crystal & symmetry & case & theory & remark & surface energy [J m-2] & experiment \\
\hline
HfRh$_3$ & Pm$\bar{3}$m, no. 221 & (111) surface plane, 11.2 Å thick film & r²SCAN & - & 2.32 & - \\
Zn$_3$S$_2$Se & P3m1, no. 156 & (11$\bar{2}$0) surface plane, 5.8 Å thick film & PBE+D3(BJ) & doubtful: it includes the strain energy of another functional's geometry & 0.65 & - \\
WAl$_5$ & P6$_3$22, no. 182 & (10$\bar{1}$0) surface plane, 12.6 Å thick film & PBE & doubtful: it includes the strain energy of another functional's geometry & 2.03 & - \\
HfPtGe$_2$ & Pmn2$_1$, no. 31 & (100) surface plane, 5.7 Å thick film & r²SCAN & doubtful: it includes the strain energy of another functional's geometry & 1.43 & - \\
BaCuP & P63/mmc & (11-20) surface, 6.3 Å film & PBE & - & 0.69 & - \\
Zr$_2$CO & R$\bar{3}$m, no. 166 & (10$\bar{1}$0) surface plane, 3.8 Å thick film & PBE & - & 2.21 & - \\
ordered In$_{0.5}$Ga$_{0.5}$Sb & Pmn2$_1$, no. 31 & (100) surface plane, 8.9 Å thick film & PBE & doubtful: it includes the strain energy of another functional's geometry & 0.30 & - \\
rutile ZnF$_2$ & P4$_2$/mnm, no. 136 & (110) surface plane, 10.2 Å thick film & PBEsol & doubtful: it includes the strain energy of another functional's geometry & 0.47 & - \\
B1 LiH & - & (001) surface plane, 10.1 Å thick film & SevenNet-0 (machine-learned potential) & - & 0.11 & - \\
CoCu$_2$ & I4/mmm, no. 139 & (001) surface plane, 5.5 Å thick film & PBEsol & - & 1.84 & - \\
δ′-NbN & P63/mmc & (10-10) surface, 10.3 Å film & PW91 & doubtful: it includes the strain energy of another functional's geometry & 2.23 & - \\
MgBe$_3$O$_4$ & Cm, no. 8 & (010) surface plane, 5.7 Å thick film & PBE & - & 0.83 & - \\
Ca2Zn2S3Se & P3m1 & (11-20) surface, 8.3 Å film & CHGNet 0.3.0 (machine-learned potential) & - & 0.28 & - \\
PbZnO$_2$ & P2$_1$/m, no. 11 & (010) surface plane, 16.5 Å thick film & PBEsol & doubtful: the cells may differ in a second way, such as a distortion that only some of them made, so their differences needn't come from the stated change & 0.28 & - \\
Mn2InB2 & Cmmm & (100) surface, 7.2 Å film & rev-vdW-DF2 & doubtful: it includes the strain energy of another functional's geometry & 2.86 & - \\
CaCuP & P6$_3$/mmc, no. 194 & (11$\bar{2}$0) surface plane, 4.0 Å thick film & optB88-vdW & doubtful: it includes the strain energy of another functional's geometry & 1.30 & - \\
ZrSSe & Imma & (110) surface, 8.0 Å film & PET-OMat-S (machine-learned potential) & - & 0.40 & - \\
zinc-blende GaAs & - & (110) surface plane, 8.0 Å thick film & MACE-MPA-0 (machine-learned potential) & - & 0.56 & surface energy = 0.76 J/m² (single crystal, (110) face, double cantilever beam) \\
CdHgBe$_2$S$_4$ & P3m1, no. 156 & (11$\bar{2}$0) surface plane, 9.3 Å thick film & r²SCAN+D3(BJ)-ATM & doubtful: it includes the strain energy of another functional's geometry & 0.19 & - \\
ordered PdGe$_{0.5}$Si$_{0.5}$ & Pmn2$_1$, no. 31 & (100) surface plane, 8.7 Å thick film & PET-OMAD-S (machine-learned potential) & - & 1.39 & - \\
HfTiC & R3m, no. 160 & (11$\bar{2}$0) surface plane, 4.8 Å thick film & PET-OMAD-S (machine-learned potential) & - & 2.70 & - \\
Ni$_3$Al$_4$ & C2/m, no. 12 & (001) surface plane, 6.2 Å thick film & RPBE & doubtful: it includes the strain energy of another functional's geometry & 2.07 & - \\
ZrO$_2$ & Pca2$_1$, no. 29 & (100) surface plane, 13.3 Å thick film & PBE & - & 1.14 & ZrO2 (amorphous): mean surface energy = 0.7 J/m² (surface enthalpy, derived from experimental data) \\
zinc-blende InP & - & (110) surface plane, 16.8 Å thick film & PBEsol+D3(BJ) & doubtful: it includes the strain energy of another functional's geometry & 0.91 & surface energy = 0.86 J/m² ((110) face, fracture surface energy) \\
Hg$_4$S$_2$SeTe & Cm, no. 8 & (010) surface plane, 10.8 Å thick film & Stillinger-Weber (force field) & - & 0.52 & - \\
rutile SnO$_2$ & - & (001) surface plane, 6.4 Å thick film & r²SCAN & doubtful: it includes the strain energy of another functional's geometry & 2.00 & - \\
zinc-blende HgTe & - & (110) surface plane, 9.2 Å thick film & PET-OMat-S+D3(BJ) (machine-learned potential) & - & 0.25 & - \\
In$_2$Ga$_2$AlAs$_5$ & R3m, no. 160 & (11$\bar{2}$0) surface plane, 6.3 Å thick film & PBE & - & 0.53 & - \\
Cu3Au-type VPt$_3$ & - & (111) surface plane, 11.3 Å thick film & PBEsol & doubtful: it includes the strain energy of another functional's geometry & 2.25 & - \\
SiHfO4 & P4/nbm & (100) surface, 5.0 Å film & SevenNet-l3i5 (machine-learned potential) & - & 0.62 & - \\
TaVO$_5$ & P2$_1$/m, no. 11 & (010) surface plane, 7.5 Å thick film & vdW-DF2 & doubtful: it includes the strain energy of another functional's geometry & 0.57 & - \\
monoclinic InGaAl2P4(010) slab & Cm & 7.9 Å film & MACE-MPA-0 (machine-learned potential) & - & 0.69 & - \\